Calculated properties

Rh(acac)3/O2 thermal ALD of Rh on the Rh(211) substrate with an extra H2 step ending each cycle, doses: 10 Pa for 2 s then 100 Pa for 10 s then 100 Pa for 10 s, with 5 s purges, acac: acetylacetonate; a mean-field microkinetic model on optB88-vdW//rev-vdW-DF2 (worse than guessing on published processes) (remark: this model missed its lab check; every site acts as a step edge in the model; the model has no sink for the precursor's carbon, so any that stays limits growth; saturation is unsure, as dense layers rebuild the surface); lowest deposition temperature within the ALD window, scanned from 50 to 400 °C: 75 °C